Formula, Symmetry, System, Functional, Remark, Result
orthorhombic CdBe2Se3, "Fdd2, #43", holes, HSE06 + SOC, -, Seebeck coefficient at 600 K (doping 1e+18 per cm³) 589 μV/K; Seebeck coefficient at 600 K (doping 1e+19 per cm³) 394 μV/K; Seebeck coefficient at 600 K (doping 1e+20 per cm³) 214 μV/K; Seebeck coefficient at 600 K (doping 1e+21 per cm³) 75 μV/K
trigonal potassium hexafluoropalladate(IV), "P-3m1, #164", holes, r²SCAN + SOC, "The holes are so heavy that they may hop rather than move in bands, which the calculation assumes", Seebeck coefficient at 600 K (doping 1e+18 per cm³) 840 μV/K; Seebeck coefficient at 600 K (doping 1e+19 per cm³) 641 μV/K; Seebeck coefficient at 600 K (doping 1e+20 per cm³) 443 μV/K; Seebeck coefficient at 600 K (doping 1e+21 per cm³) 242 μV/K
orthorhombic BaYCuTe2S, "Cmcm, #63", CB electrons, r²SCAN + SOC, "The undoped crystal's own electrons and holes change the coefficient by 10 μV/K or more up to 10¹⁸ per cm³ at 900 K, and the second set's often at heavier doping and lower temperature too. Those values hang on the gap, and on giving electrons and holes the same relaxation time. r2SCAN usually makes a gap too narrow. HSE06 gives these bands a gap of 1.06 eV", Seebeck coefficient at 600 K (doping 1e+18 per cm³) -488 μV/K; Seebeck coefficient at 600 K (doping 1e+19 per cm³) -295 μV/K; Seebeck coefficient at 600 K (doping 1e+20 per cm³) -123 μV/K
orthorhombic Mg2InSbN4, "Pmn2_1, #31", CB electrons, HSE06 + SOC, -, Seebeck coefficient at 600 K (doping 1e+18 per cm³) -373 μV/K; Seebeck coefficient at 600 K (doping 1e+19 per cm³) -186 μV/K; Seebeck coefficient at 600 K (doping 1e+20 per cm³) -59 μV/K
orthorhombic barium monosilicide, "Cmcm, #63", holes, r²SCAN + SOC, "The undoped crystal's own electrons and holes change the coefficient by 10 μV/K or more up to 10²⁰ per cm³ at 300 K, up to 10²⁰ at 600 K and up to 10²¹ at 900 K, and the second set's often at heavier doping and lower temperature too. Those values, of which some even have their sign reversed, hang on the overlap, and on giving electrons and holes the same relaxation time. r2SCAN can close a real gap. HSE06 gives these bands no gap", Seebeck coefficient at 600 K (doping 1e+18 per cm³) -3 μV/K; Seebeck coefficient at 600 K (doping 1e+19 per cm³) -3 μV/K; Seebeck coefficient at 600 K (doping 1e+20 per cm³) 0 μV/K; Seebeck coefficient at 600 K (doping 1e+21 per cm³) 20 μV/K
epsilon-silver vanadium oxide, -, holes, HSE06 + SOC, -, Seebeck coefficient at 600 K (doping 1e+18 per cm³) 743 μV/K; Seebeck coefficient at 600 K (doping 1e+19 per cm³) 545 μV/K; Seebeck coefficient at 600 K (doping 1e+20 per cm³) 347 μV/K; Seebeck coefficient at 600 K (doping 1e+21 per cm³) 151 μV/K
ScInS3, Cmc21, holes, r²SCAN + SOC, -, Seebeck coefficient at 600 K (doping 1e+18 per cm³) 568 μV/K; Seebeck coefficient at 600 K (doping 1e+19 per cm³) 371 μV/K; Seebeck coefficient at 600 K (doping 1e+20 per cm³) 184 μV/K; Seebeck coefficient at 600 K (doping 1e+21 per cm³) 66 μV/K
palmierite (potassium lead sulfate), -, CB electrons, r²SCAN + SOC, -, Seebeck coefficient at 600 K (doping 1e+18 per cm³) -779 μV/K; Seebeck coefficient at 600 K (doping 1e+19 per cm³) -581 μV/K; Seebeck coefficient at 600 K (doping 1e+20 per cm³) -382 μV/K; Seebeck coefficient at 600 K (doping 1e+21 per cm³) -184 μV/K
rhombohedral Rb3Au3Sb2, "R-3m, #166", holes, r²SCAN + SOC, "The undoped crystal's own electrons and holes change the coefficient by 10 μV/K or more up to 10¹⁸ per cm³ at 900 K, and the second set's often at heavier doping and lower temperature too. Those values hang on the gap, and on giving electrons and holes the same relaxation time. r2SCAN usually makes a gap too narrow. HSE06 gives these bands a gap of 1.46 eV", Seebeck coefficient at 600 K (doping 1e+18 per cm³) 684 μV/K; Seebeck coefficient at 600 K (doping 1e+19 per cm³) 486 μV/K; Seebeck coefficient at 600 K (doping 1e+20 per cm³) 289 μV/K; Seebeck coefficient at 600 K (doping 1e+21 per cm³) 105 μV/K
AuInGeS3, Cmcm, holes, HSE06 + SOC, -, Seebeck coefficient at 600 K (doping 1e+18 per cm³) 552 μV/K; Seebeck coefficient at 600 K (doping 1e+19 per cm³) 355 μV/K; Seebeck coefficient at 600 K (doping 1e+20 per cm³) 164 μV/K; Seebeck coefficient at 600 K (doping 1e+21 per cm³) 44 μV/K
monoclinic SnTeSe4, "C2/m, #12", CB electrons, HSE06 + SOC, -, Seebeck coefficient at 600 K (doping 1e+18 per cm³) -381 μV/K; Seebeck coefficient at 600 K (doping 1e+19 per cm³) -362 μV/K; Seebeck coefficient at 600 K (doping 1e+20 per cm³) -187 μV/K; Seebeck coefficient at 600 K (doping 1e+21 per cm³) -58 μV/K
HfSnO4, Cmmm, electrons, r²SCAN + SOC, -, Seebeck coefficient at 600 K (doping 1e+18 per cm³) -455 μV/K; Seebeck coefficient at 600 K (doping 1e+19 per cm³) -261 μV/K; Seebeck coefficient at 600 K (doping 1e+20 per cm³) -99 μV/K
HoVO4, I41/amd, holes, r²SCAN + SOC, -, Seebeck coefficient at 600 K (doping 1e+18 per cm³) 824 μV/K; Seebeck coefficient at 600 K (doping 1e+19 per cm³) 626 μV/K; Seebeck coefficient at 600 K (doping 1e+20 per cm³) 428 μV/K; Seebeck coefficient at 600 K (doping 1e+21 per cm³) 239 μV/K
tetragonal ZrSnTe, "P4/nmm, #129", holes, HSE06 + SOC, -, Seebeck coefficient at 600 K (doping 1e+18 per cm³) 16 μV/K; Seebeck coefficient at 600 K (doping 1e+19 per cm³) 18 μV/K; Seebeck coefficient at 600 K (doping 1e+20 per cm³) 29 μV/K; Seebeck coefficient at 600 K (doping 1e+21 per cm³) 52 μV/K
orthorhombic zinc monoarsenide, -, holes, r²SCAN + SOC, "The undoped crystal's own electrons and holes change the coefficient by 10 μV/K or more up to 10¹⁸ per cm³ at 600 K and up to 10¹⁹ at 900 K, and the second set's often at heavier doping and lower temperature too. Those values hang on the gap, and on giving electrons and holes the same relaxation time. r2SCAN usually makes a gap too narrow. HSE06 gives these bands a gap of 0.90 eV", Seebeck coefficient at 600 K (doping 1e+18 per cm³) 482 μV/K; Seebeck coefficient at 600 K (doping 1e+19 per cm³) 312 μV/K; Seebeck coefficient at 600 K (doping 1e+20 per cm³) 138 μV/K; Seebeck coefficient at 600 K (doping 1e+21 per cm³) 44 μV/K
Cs3As2Cl9, P-3m1, electrons, r²SCAN + SOC, -, Seebeck coefficient at 600 K (doping 1e+18 per cm³) -675 μV/K; Seebeck coefficient at 600 K (doping 1e+19 per cm³) -477 μV/K; Seebeck coefficient at 600 K (doping 1e+20 per cm³) -280 μV/K; Seebeck coefficient at 600 K (doping 1e+21 per cm³) -95 μV/K
orthorhombic Ag2HgSI2, "Cmc2_1, #36", CB electrons, r²SCAN + SOC, -, Seebeck coefficient at 600 K (doping 1e+18 per cm³) -420 μV/K; Seebeck coefficient at 600 K (doping 1e+19 per cm³) -228 μV/K; Seebeck coefficient at 600 K (doping 1e+20 per cm³) -79 μV/K
Cs2Al2O(PO4)2, P-1, holes, r²SCAN + SOC, "The holes are so heavy that they may hop rather than move in bands, which the calculation assumes", Seebeck coefficient at 600 K (doping 1e+18 per cm³) 817 μV/K; Seebeck coefficient at 600 K (doping 1e+19 per cm³) 619 μV/K; Seebeck coefficient at 600 K (doping 1e+20 per cm³) 420 μV/K; Seebeck coefficient at 600 K (doping 1e+21 per cm³) 223 μV/K
monoclinic potassium fluoroselenite, "P2_1/m, #11", CB electrons, r²SCAN + SOC, -, Seebeck coefficient at 600 K (doping 1e+18 per cm³) -740 μV/K; Seebeck coefficient at 600 K (doping 1e+19 per cm³) -542 μV/K; Seebeck coefficient at 600 K (doping 1e+20 per cm³) -345 μV/K; Seebeck coefficient at 600 K (doping 1e+21 per cm³) -158 μV/K
tetragonal SrSiP2, "I-42d, #122", holes, HSE06 + SOC, -, Seebeck coefficient at 600 K (doping 1e+18 per cm³) 481 μV/K; Seebeck coefficient at 600 K (doping 1e+19 per cm³) 286 μV/K; Seebeck coefficient at 600 K (doping 1e+20 per cm³) 118 μV/K
2H-copper aluminum oxide, "P6_3/mmc, #194", CB electrons, HSE06 + SOC, -, Seebeck coefficient at 600 K (doping 1e+18 per cm³) -566 μV/K; Seebeck coefficient at 600 K (doping 1e+19 per cm³) -369 μV/K; Seebeck coefficient at 600 K (doping 1e+20 per cm³) -189 μV/K; Seebeck coefficient at 600 K (doping 1e+21 per cm³) -108 μV/K
rhombohedral silicon phosphide, "R-3m, #166", CB electrons, HSE06 + SOC, -, Seebeck coefficient at 600 K (doping 1e+18 per cm³) -661 μV/K; Seebeck coefficient at 600 K (doping 1e+19 per cm³) -463 μV/K; Seebeck coefficient at 600 K (doping 1e+20 per cm³) -272 μV/K; Seebeck coefficient at 600 K (doping 1e+21 per cm³) -115 μV/K
YBiO4, P2/c, electrons, r²SCAN + SOC, -, Seebeck coefficient at 600 K (doping 1e+18 per cm³) -475 μV/K; Seebeck coefficient at 600 K (doping 1e+19 per cm³) -280 μV/K; Seebeck coefficient at 600 K (doping 1e+20 per cm³) -115 μV/K
BiMgO3, P21/c, electrons, r²SCAN + SOC, -, Seebeck coefficient at 600 K (doping 1e+18 per cm³) -662 μV/K; Seebeck coefficient at 600 K (doping 1e+19 per cm³) -466 μV/K; Seebeck coefficient at 600 K (doping 1e+20 per cm³) -282 μV/K; Seebeck coefficient at 600 K (doping 1e+21 per cm³) -146 μV/K